Formula  Space group  Case  Theory  Remark  Result  experiment
SrCd11Zn4Se16  I-42m  -  HSE06  -  calculated band gap with SOC 1.65 eV  -
carbon dioxide  Pa-3, #205  (221)-oriented surface  r2SCAN+rVV10  -  specific surface energy 0.14 J m-2  -
UIrSn  P-62m  -  r2SCAN+rVV10  -  density 14.35 g/cm³; decomposition energy (negative if stable) -114 meV per atom; E_coh per atom 6.33 eV atom⁻¹; total density of states (TDOS) at E_F 0.78 per eV per atom  -
Sr8Sb5I  I-4, #82  -  r2SCAN+rVV10  -  density 4.79 g/cm³; decomposition energy (negative if stable) -31 meV per atom; E_coh per atom 3.59 eV atom⁻¹  -
Co9Si4  I4/mcm, #140  -  r2SCAN  -  density 6.45 g/cm³; decomposition energy (negative if stable) 275 meV per atom; E_coh per atom 4.73 eV atom⁻¹; total density of states (TDOS) at E_F 0.66 per eV per atom  -
BaCdPF  P4/nmm  -  r2SCAN+rVV10  -  density 5.64 g/cm³; decomposition energy (negative if stable) -18 meV per atom; E_coh per atom 4.06 eV atom⁻¹  -
Cu2CdSnTe2S2  C2, #5  (100)-oriented surface  r2SCAN+rVV10  may be polar  specific surface energy 0.88 J m-2  -
K2HgSnSe4  I-42m, #121  -  HSE06+D3  -  calculated energy band gap 2.51 eV  K2HgSnSe4 (tetragonal): band gap 2.01 eV